Computed values

At the rev-vdW-DF2 level, Fe adatom on a freestanding 2H-WS2 monolayer (remark: not checked against measurements) shows a formation energy when neutral (from bcc Fe) of 3.07 eV.
At the HSE level, a vacancy of B beside an adatom of H in free-standing monolayer h-BN (remark: a lower bound, as the guest's own compounds aren't counted; not checked against measurements) shows a formation energy when neutral (B-rich, with H from H2 gas) of 7.63 eV and a formation energy when neutral (N-rich, with H from H2 gas) of 4.96 eV.
At the HSE level, an adsorbed oxygen atom on freestanding single-layer WSe2 (2H phase) under a biaxial tensile strain of 2% (remark: the same atoms are lower as another defect; not checked against measurements) shows a formation energy when neutral (from O2 gas) of 0.62 eV.
At the rev-vdW-DF2 level, W on Mo's site beside an adatom of H in free-standing monolayer 2H-MoS2 (remark: a lower bound, as the guest's own compounds aren't counted; not checked against measurements) shows a formation energy when neutral (Mo-rich, with W from bcc W and H from H2 gas) of 1.80 eV and a formation energy when neutral (S-rich, with W from bcc W and H from H2 gas) of -0.87 eV.
According to r2SCAN+rVV10, O_Se + V_Se (same atomic plane) in a free-standing 2H-MoSe2 ML (remark: a lower bound, as the guest's own compounds aren't counted; not checked against measurements) has a formation energy when neutral (Mo-rich, with O from O2 gas) of -0.77 eV and a formation energy when neutral (Se-rich, with O from O2 gas) of 1.28 eV.
According to r2SCAN+rVV10, Mo-substitutional Co in freestanding ML 2H-MoTe2 (remark: not checked against measurements) has a formation energy when neutral (from hcp Co and bcc Mo) of 2.11 eV.
At the rev-vdW-DF2 level, Re on Hf's site beside a vacancy of S in free-standing monolayer 1T-HfS2 (remark: not checked against measurements) shows a formation energy when neutral (from hcp Re, hcp Hf and α-S) of 7.22 eV.
At the HSE level, Se site substituted by OH in free-standing 2D 1T-PtSe2 (remark: a hybrid suits the metal reservoir poorly; not checked against measurements) shows a formation energy when neutral (from O2 gas, H2 gas and solid Se) of -0.22 eV.